Computed values

Formula & Space group & System & Method & Remark & Defect formation enthalpy ΔH_f [eV] \\
\hline
L12 FePd3 & Pm-3m & neutral Fe-on-Pd antisite defect, 32-atom cell, Pd-rich growth conditions & PET-OMat-S (machine-learned potential) & - & 0.58 \\
AuInO2 & R-3m & neutral Au interstitial, 28-atom cell, from the pure elements & r²SCAN+rVV10 & doubtful: it includes the strain energy of another functional's geometry & 2.64 \\
ordered In0.2Ga0.4Al0.4Sb & Cm & neutral In-on-Al antisite defect (site 1 of 2), 30-atom supercell, referenced to the pure elements & PBE & - & 0.14 \\
NbVC2 & R-3m & neutral N interstitial, 28-atom cell, from the pure elements & PBEsol & - & 2.29 \\
HfGeSi4N8 & I-4 & neutral H interstitial, 28-atom supercell, referenced to the pure elements & PET-OMat-S (machine-learned potential) & - & 0.62 \\
AlLiSi & P4/nmm & neutral Si-on-Al antisite defect, 24-atom supercell, referenced to the pure elements & PBEsol & - & 0.51 \\
ordered Ge0.2Si0.8 & Imma & neutral Si monovacancy (site 2 of 4), 30-atom cell, Ge-rich growth conditions & r²SCAN & - & 3.58 \\
ordered W0.375Mo0.625 & Pmmm & neutral Mo monovacancy (site 2 of 4), 32-atom cell, W-rich growth conditions & PBEsol & doubtful: it includes the strain energy of another functional's geometry & 3.70 \\
BiSbO4 & Cmmm & neutral Bi monovacancy, 24-atom supercell, referenced to the pure elements & MACE-MPA-0 (machine-learned potential) & - & 5.43 \\
VHfN2 & P-6m2 & neutral H interstitial, 32-atom supercell, referenced to the pure elements & AM05 & doubtful: it includes the strain energy of another functional's geometry & 0.49 \\
VFeLuO4 & R3m & neutral Fe monovacancy, 28-atom supercell, referenced to the pure elements & PBE & - & -0.58 \\
Al2Ga2ZnPt & R3m & neutral Ga monovacancy (4-fold site), 24-atom supercell, referenced to the pure elements & MACE-MPA-0 (machine-learned potential) & - & 1.17 \\
Ti2N2O & Cmc21 & neutral N self-interstitial, 30-atom supercell, referenced to the pure elements & SevenNet-l3i5 (machine-learned potential) & - & 1.96 \\
BaC2N2S2 & C2/c & neutral N monovacancy, 28-atom supercell, referenced to the pure elements & LDA & doubtful: it includes the strain energy of another functional's geometry & 3.99 \\
GeSi2N4 & Pm & neutral N monovacancy (site 4 of 8), 28-atom supercell, referenced to the pure elements & PBE+D3(BJ) & doubtful: it includes the strain energy of another functional's geometry & 5.53 \\
ScInO3 & R-3 & neutral Sc vacancy, 40-atom cell, from the pure elements & SevenNet-l3i5 (machine-learned potential) & - & 12.15 \\